DFT results

amorphous silicon nitride with excess silicon and 13 at.% incorporated H (SiN:H, simulated as Si52N56H16), reaction Si-H + H2 → Si-H + H2 of one molecule with one Si-H bond, at one 1.49 Å bond picked for a low transition state, with the attacked Si bonded to 1 H, 2 N and 1 Si, and the leaving H to 1 Si, at the transition state
functional: r2SCAN+rVV10
remark: the glass is a bond-switching model; other bonds change too
QTAIM charge of the attacked Si center: 2.39 e
partial charge (Bader) on the leaving H: -0.48 e
QTAIM charge of the molecule's attacking H atom: -0.35 e
Bader charge of the transferred hydrogen: 0.09 e